crystal, space group, case, functional, remark, result
Hf4N3, R-3m, +1.5% biaxial strain in the (0001) plane, PBEsol, -, density of states within about 0.2 eV of the Fermi energy 0.386 states/eV per atom; energy relative to the unstrained structure 8.487 meV/atom; mean biaxial stress (tension positive) 6.866 GPa
PbSnZnTe3, Imm2, -, PBEsol, -, density of states within about 0.2 eV of the Fermi energy 0.223 states/eV per atom
In2NBi, P4/nmm, in the La2NBi lattice, r2SCAN, -, density of states within about 0.2 eV of the Fermi energy 0.623 states/eV per atom
Ta6C, P-31m, -, r2SCAN, -, density of states within about 0.2 eV of the Fermi energy 0.820 states/eV per atom
NbRuFeIn, F-43m, (001) in-plane biaxial strain of +3%, BEEF-vdW, -, density of states within about 0.2 eV of the Fermi energy 0.303 states/eV per atom; average v_F 1.795 10⁵ m/s; energy relative to the unstrained structure 26.56 meV/atom; mean biaxial stress (tension positive) 9.062 GPa
WMoP2Sb2, Cm, (001) in-plane biaxial strain of -2.4%, PBEsol, -, density of states within about 0.2 eV of the Fermi energy 0.214 states/eV per atom; energy relative to the unstrained structure 19.02 meV/atom; mean biaxial stress (tension positive) -7.371 GPa
Gd2Ni2In, P4/mbm, -, HSE06, -, density of states within about 0.2 eV of the Fermi energy 0.460 states/eV per atom; near-E_F spin polarization 5.83 %; maximum local spin moment 7.137 μ_B
RuCu3Al4, P4/mmm, -, HSE12s, -, density of states within about 0.2 eV of the Fermi energy 0.301 states/eV per atom; Hill shear modulus 57.95 GPa; E_Hill 152.8 GPa; second-order elastic constant C11 255.7 GPa; second-order elastic constant C12 45.12 GPa; second-order elastic constant C13 122.9 GPa
InAlO3, Pm-3m, -, LDA, doubtful, density of states within about 0.2 eV of the Fermi energy 0.311 states/eV per atom
Co4Mn3, R-3m, -, r2SCAN, -, density of states within about 0.2 eV of the Fermi energy 1.551 states/eV per atom
Rh2Al2Sn, P-3m1, -, PBEsol, -, density of states within about 0.2 eV of the Fermi energy 0.436 states/eV per atom; Hill shear modulus 63.72 GPa; E_Hill 168.4 GPa; second-order elastic constant C11 253.6 GPa; second-order elastic constant C12 108.5 GPa; second-order elastic constant C13 108.5 GPa
CuFe3PtNi, Pmm2, under 2.5 GPa, PBEsol, -, density of states within about 0.2 eV of the Fermi energy 0.679 states/eV per atom; near-E_F spin polarization -47.40 %; maximum local spin moment 2.681 μ_B
LiMgPtBi, F-43m, in the LiMgPtSb lattice, r2SCAN, -, density of states within about 0.2 eV of the Fermi energy 0.128 states/eV per atom; Hill shear modulus 27.92 GPa; E_Hill 77.54 GPa; second-order elastic constant C11 133.3 GPa; second-order elastic constant C12 107.8 GPa; second-order elastic constant C44 46.81 GPa
ZrAlNi6, P4/mmm, on the lattice of ZrCoNi6, r2SCAN, -, density of states within about 0.2 eV of the Fermi energy 0.779 states/eV per atom; Hill shear modulus 84.93 GPa; E_Hill 223.3 GPa; second-order elastic constant C11 336.1 GPa; second-order elastic constant C12 97.31 GPa; second-order elastic constant C13 166.8 GPa
Mo2CrTaN4, P-3m1, on the lattice of Mo2CrRuN4, optB88-vdW, -, density of states within about 0.2 eV of the Fermi energy 0.469 states/eV per atom
Mo2CrRuN4, P-3m1, -, HSE12s, -, density of states within about 0.2 eV of the Fermi energy 0.405 states/eV per atom
CdHg5, P-62m, -, PBEsol, -, density of states within about 0.2 eV of the Fermi energy 0.328 states/eV per atom
Pt2PbSi2, P63/mmc, -, BEEF-vdW, -, density of states within about 0.2 eV of the Fermi energy 0.406 states/eV per atom
Pd5Si, P-62m, -, PBEsol, -, density of states within about 0.2 eV of the Fermi energy 0.724 states/eV per atom
beta-WB, -, "ε_[010] = +0.8%, uniaxial", HISS+SOC, -, density of states within about 0.2 eV of the Fermi energy 0.322 states/eV per atom; average v_F 7.673 10⁵ m/s; energy relative to the unstrained structure 0.761 meV/atom; uniaxial stress (tension positive) 3.169 GPa
SnWS2Se2, Pm, under 4 GPa, r²SCAN+rVV10, -, density of states within about 0.2 eV of the Fermi energy 0.231 states/eV per atom
SbB2NAs2, Imm2, -, rev-vdW-DF2, -, density of states within about 0.2 eV of the Fermi energy 0.244 states/eV per atom
YScTi2V2Ir4, C222, (001) in-plane biaxial strain of -1.5%, r²SCAN+SOC, -, density of states within about 0.2 eV of the Fermi energy 0.660 states/eV per atom
Ba2FeZnN, P4/mmm, -, r2SCAN, not the ground state; doubtful, density of states within about 0.2 eV of the Fermi energy 0.680 states/eV per atom; Hill shear modulus 30.04 GPa; E_Hill 76.82 GPa; second-order elastic constant C11 101.4 GPa; second-order elastic constant C12 17.16 GPa; second-order elastic constant C13 21.05 GPa